Calculated properties

When ScGaAl2N4 [Pm, #6] (at 8 GPa) is calculated with HSE06+BSE, the refractive index at 589 nm including excitonic effects is 2.380. When Rb2Li2Cd2Se3S [C2, #5] is calculated with r2SCAN meta-GGA, the mean interatomic distance between sulfur and its 4 nearest neighbouring atoms is 2.548 Å and the mean interatomic distance between selenium and its 4 nearest neighbouring atoms is 2.661 Å. When Cd2BaP2 [I4/mmm, #139] is calculated with r2SCAN meta-GGA, the V/N is 25.0 A^3/atom. When HfTaSi2CGe3 [Cm, #8] is calculated with MACE-MPA-0 (machine-learned potential), the wavenumber of the lowest-lying optical phonon at the Brillouin zone centre (negative if imaginary) is 37.95 cm⁻¹.